Computed values

With r2SCAN+rVV10//rev-vdW-DF2, we obtain for Ru(C2H5)Cp(CO)2 adsorbed on Ru(10-11) (remark: the same calculation in rev-vdW-DF2 missed its lab check on binding energies; some starts fell apart, so it may be short-lived) an adsorption free energy in the harmonic approximation at 200 °C and 10 Pa of -2.66 eV, an adsorption free energy in the harmonic approximation at 300 °C and 10 Pa of -2.32 eV and an adsorption free energy in the harmonic approximation at 400 °C and 10 Pa of -2.00 eV.
Calculations on V_O near the Al2SiO5/GaN(0001) interface (1.1 Å into the amorphous Al2SiO5 from interface 2, the N face, (000-1), of GaN against Al2SiO5, total charge 0, reaction: among the atoms of the O vacancy + H2, a step that breaks Al-Si and H-H and forms Al-H, Al-H, Al-H, O-Si and Si-H) with r2SCAN+rVV10 (remark: one path at one site in one model; not checked against measurements) yield an EIS relative to neutral site + H2(g) of 0.04 eV and an energy of the final state with respect to the neutral site plus free H2 of -0.15 eV.
With HSE06 on r2SCAN geometries, we obtain for Ge (Fd-3m) with S on 3.12% of the Ge sites (1.4×10²¹ cm⁻³) (periodic array of neutral dopants, at the undoped r2SCAN lattice, no spin-orbit coupling, conduction band edge taken at L) (remark: not checked against measurements; its carriers are neither clearly free nor bound) an energy of the zone-centre electron valley measured from the conduction-band edge, without doping of -0.047 eV and an EΔ − E_CBM (undoped, valley at k = 0.81 kX) of 0.323 eV.
With harmonic transition-state theory on rev-vdW-DF2, we obtain for the reaction CH2N* → HCN* + H* on Si-terminated Mo3Si(110) precovered with 17.7 Si per nm² (1.35 nm² cell) (remark: this method missed its lab check on clean surfaces' barriers; the surface itself rearranges; the layer rearranges into a higher form than its reference, and a lower one may exist; the search may have missed a lower arrangement of the layer) a log10(k1/s⁻¹), forward step, T = 200 °C of -0.5, a log10(k1/s⁻¹), forward step, T = 300 °C of 1.9 and a log10(k1/s⁻¹), forward step, T = 400 °C of 3.7.